Calculated properties

aqueous cleavage of the B-N bond of B(NH2)(OH)-NHB(NH2)2 (a cluster model of boron nitride) by OH⁻, 3 further explicit waters, etchant at 1 mol/L, associative path; r2SCAN-D4/SMD//B3LYP-D4 (remark: this method missed its lab check); ΔG of the reactant complex vs. separated reactants (25 °C): 17.2 kJ/mol; ΔG‡(TS1) vs. separated reactants (B–O formation, 25 °C): 78.5 kJ/mol; relative Gibbs energy of intermediate 1 (adduct, 25 °C, separated reactants = 0): 40.4 kJ/mol; free energy of the hydrogen-transfer transition state TS2 with respect to the isolated reactants at 25 °C: 51.9 kJ/mol; ΔG(separated reactants → adduct Int2) at 25 °C: 45.6 kJ/mol; free energy of the third transition state (B-N bond breaking) with respect to the isolated reactants at 25 °C: 47.3 kJ/mol
Si(CH<sub>3</sub>)(OH)<sub>2</sub>–OSiH<sub>3</sub> + H<sub>2</sub>F<sub>3</sub>⁻(aq) (Si–O cleavage, low-k SiCOH cluster model), 3 further explicit waters, etchant at 1 mol/L, associative path; r2SCAN-D4/SMD//B3LYP-D4 (remark: this method missed its lab check); ΔG of the reactant complex vs. separated reactants (25 °C): -1.0 kJ/mol; free energy of TS1 (Si–F formation with H transfer) relative to the isolated reactants at 25 °C: 50.6 kJ/mol; relative Gibbs energy of intermediate 1 (adduct, 25 °C, separated reactants = 0): 26.2 kJ/mol; free energy of the hydrogen-transfer transition state TS2 with respect to the isolated reactants at 25 °C: 40.3 kJ/mol; ΔG(separated reactants → adduct Int2) at 25 °C: 40.5 kJ/mol; Gibbs free energy of the third transition state (Si–O cleavage with 2 H transfers) relative to the separated reactants at 25 °C: 40.9 kJ/mol
aqueous PO(OH)<sub>2</sub>-OSi(OH)<sub>3</sub> + HF<sub>2</sub>⁻ reaction (P–O cleavage, cluster model of phosphosilicate glass), 3 further explicit waters, etchant at 1 mol/L, associative path; ωB97M-V/SMD//B3LYP-D4 (remark: this method missed its lab check); ΔG of the reactant complex vs. separated reactants (25 °C): -25.7 kJ/mol; free energy of TS1 (P–F formation with H transfer) relative to the isolated reactants at 25 °C: 75.6 kJ/mol; G(adduct intermediate) − G(separated reactants) at 25 °C: 56.8 kJ/mol; Gibbs energy change from the separated reactants to transition state 2 (P–O bond scission accompanied by 3 hydrogen transfers) at 25 °C: 75.5 kJ/mol; ΔG of the product complex vs. separated reactants (25 °C): -17.4 kJ/mol
Si cluster model Si(OH)<sub>3</sub>-SiH<sub>3</sub> undergoing Si-Si oxidation by aqueous peroxyacetic acid, 3 further explicit waters, etchant at 1 mol/L, multistep oxidation; PBE0-D3(BJ)/SMD//B3LYP-D4 (remark: this method missed its lab check); ΔG of the reactant complex vs. separated reactants (25 °C): 11.4 kJ/mol; ΔG‡(TS1) vs. separated reactants (Si–O formation, 25 °C): 82.4 kJ/mol; G(adduct intermediate) − G(separated reactants) at 25 °C: 56.9 kJ/mol; Gibbs energy at 25 °C of the 2nd TS (forming bond Si–O, breaking bonds Si–Si and O–O) minus that of the separated reactants: 63.0 kJ/mol; ΔG of the product complex vs. separated reactants (25 °C): -519.8 kJ/mol
the aqueous cleavage of the Hf-O bond of Hf(OH)3-OZr(OH)3 (a cluster model of doped or mixed HfO2) by HF with H3O⁺, 3 further explicit waters, etchant at 1 mol/L, its parts already together, a path on which the metal first binds the new group; ωB97M-V/SMD//B3LYP-D4 (remark: this method missed its lab check; includes the metal's uptake of water; the metal may hold too few waters; forms with a further bridge, which can be much lower, were left out); ΔG of the reactant complex vs. separated reactants (25 °C): -123.7 kJ/mol; ΔG‡(TS1) vs. separated reactants (Hf–F formation, 25 °C): -114.6 kJ/mol; G<sub>rel</sub> of the 1st intermediate (intact bond, new metal-bound group other than H2O, T = 25 °C, referenced to separated reactants): -188.4 kJ/mol; Gibbs free energy of TS2 (2 H transfers) relative to the separated reactants at 25 °C: -121.2 kJ/mol; relative free energy of the bond-intact second intermediate bearing a new non-aqua ligand on the metal (25 °C, sum of isolated reactants set to zero): -196.8 kJ/mol; free energy of the third transition state (Hf-O bond breaking) with respect to the isolated reactants at 25 °C: -126.4 kJ/mol
the aqueous cleavage of the Si-O bond of Si(OSiH3)F2-OSiH3 (a cluster model of SiO2) by F⁻ with NH4⁺, 3 further explicit waters, etchant at 1 mol/L, its parts already together, associative path; r2SCAN-D4/SMD//B3LYP-D4 (remark: this method missed its lab check); ΔG of the reactant complex vs. separated reactants (25 °C): 14.0 kJ/mol; relative Gibbs energy of intermediate 1 (adduct, 25 °C, separated reactants = 0): -6.8 kJ/mol; Gibbs free energy of TS2 (Si–O bond formation) relative to the separated reactants at 25 °C: 18.1 kJ/mol; ΔG(separated reactants → adduct Int2) at 25 °C: 3.3 kJ/mol; free energy of the third transition state (3 hydrogen transfers) relative to the isolated reactants at 25 °C: 28.8 kJ/mol; G<sub>rel</sub> of the 3rd intermediate (adduct, T = 25 °C, zero at isolated reactants): 27.6 kJ/mol
Hf-N scission by HF at an oxidized Hf nitride surface (aqueous, cluster model Hf(OH)<sub>3</sub>-NHHf(OH)<sub>3</sub>), 3 further explicit waters, etchant at 1 mol/L, a path on which the metal first binds the new group; ωB97M-V/SMD//B3LYP-D4 (remark: this method missed its lab check; includes the metal's uptake of water; the metal may hold too few waters; forms with a further bridge, which can be much lower, were left out); ΔG of the reactant complex vs. separated reactants (25 °C): -158.5 kJ/mol; ΔG‡(TS1) vs. separated reactants (Hf–F formation, 25 °C): -141.3 kJ/mol; free energy at 25 °C of the intermediate with the bond unbroken and a new non-aqua ligand on the metal centre, relative to the isolated reactants: -191.6 kJ/mol; ΔG of the product complex vs. separated reactants (25 °C): -250.7 kJ/mol
aqueous-phase Si–N bond scission by F⁻/NH<sub>4</sub>⁺ in the SiN_x model cluster Si(NH<sub>2</sub>)<sub>2</sub>(OH)-NHSiH<sub>3</sub>, 3 further explicit waters, etchant at 1 mol/L, its parts already together, associative path; PBE0-D3(BJ)/SMD//B3LYP-D4 (remark: this method missed its lab check); ΔG of the reactant complex vs. separated reactants (25 °C): 4.5 kJ/mol; ΔG‡(TS1) vs. separated reactants (Si–F formation, 25 °C): 44.5 kJ/mol; relative Gibbs energy of intermediate 1 (adduct, 25 °C, separated reactants = 0): 27.3 kJ/mol; ΔG(separated reactants → adduct Int2) at 25 °C: -14.6 kJ/mol; G<sub>rel</sub> of the 3rd intermediate (adduct, T = 25 °C, zero at isolated reactants): 5.3 kJ/mol; ΔG(TS4) vs. separated reactants (H transfer, 25 °C): 32.9 kJ/mol